r²SCAN+rVV10 predicts that D019 Co3Pt [P63/mmc] has a density of states N(E) averaged over approximately E_F ± 0.2 eV of 0.551 states/eV per atom, a degree of spin polarisation around E_F of -52.27 % and a highest spin moment of any atom of 2.012 μ_B.
PBEsol predicts that Ta3VW4 [P4/mmm, #123] (remark: without LO-TO splitting) has a highest Γ-point phonon frequency of 300 cm^-1.
r²SCAN gives the Ba3SrCa2 (110) surface [P4/mmm, #123] (6.6-Å-thick slab) a workfunction of 2.29 eV.
PET-OMat-S (machine-learned potential) predicts that Mo4RuRh7Co4 [Fmm2, #42] has an incompressibility of 240 GPa.
BEEF-vdW predicts that the CdS (001) surface [P42/mnm, #136] (10.4-Å-thick slab) has a theoretical E_g (direct) of 1.588 eV. In the lab, bulk CdS (wurtzite, P63mc) shows a band gap of 2.42 eV (at Γ).
HSE06 predicts that neutral silicon on the niobium site in NbNiSi2 [P4/nmm, #129] (32-atom supercell) has a density of states N(E) averaged over approximately E_F ± 0.4 eV of 0.274 states/eV per atom, a degree of spin polarisation around E_F of -15.47 % and a highest spin moment of any atom of 0.555 μ_B.
r²SCAN predicts that the TiTa2WN4 (11-20) surface [P3m1, #156] (7.2-Å-thick slab) has a γ_surf of 3.05 J/m².
PBEsol predicts that the Ca2Pd4InSn (10-10) surface [P-3m1, #164] (11.8-Å-thick slab) has a workfunction of 3.48 eV.
SevenNet-l3i5 (machine-learned potential) predicts that Ba6Sr2Pd [Fm-3m, #225] has a speed of sound (longitudinal, polycrystalline) of 3.531 km/s, an aggregate shear-wave velocity V_S of 1.835 km/s and an elastic-constant Debye temperature T_D of 156.1 K.
PBEsol gives neutral gallium on the silicon site in Sc3NiGa3Si2 [P31m, #157] (vs. pure elements, 27 atoms/cell) an E_f of 0.11 eV.
HSEsol predicts that a gallium atom occupying a boron lattice site in BSi2P [I-42d, #122] (on 1 of 10 sublattice sites) has a theoretical largest energy gap near the Fermi level of 0.857 eV and a theoretical highest occupied to lowest unoccupied eigenvalue gap of 0.857 eV.
BEEF-vdW gives Rh3Ga [Pm-3m, #221] a density of states N(E) averaged over approximately E_F ± 0.2 eV of 1.132 states/eV per atom and a mean Fermi speed of 2.896 10⁵ m/s.
HSE06 predicts that neutral ruthenium on the hafnium site (14-fold site) in Hf6RuIn2 [P-62m, #189] (vs. pure elements, 27 atoms/cell) (remark: doubtful: it includes the strain energy of another functional's geometry) has an E_f of 0.28 eV.
r²SCAN gives the PtSn4-type IrSn4 (010) surface (23.0-Å-thick slab) a workfunction of 4.47 eV.
PET-OMat-S+D3(BJ) (machine-learned potential) predicts that ordered In0.2Ga0.2Al0.6Sb [Cm, #8] has a lowest zone-centre optic mode frequency (negative when imaginary) of 37.84 cm^-1.
r²SCAN gives the MgY2Rh3 (10-10) surface [P-3m1, #164] (8.1-Å-thick slab) a mean nearest-neighbour (NN) spacing of 2.718 Å, a film thickness (nucleus to nucleus) of 6.804 Å and a min. internuclear distance of 2.644 Å.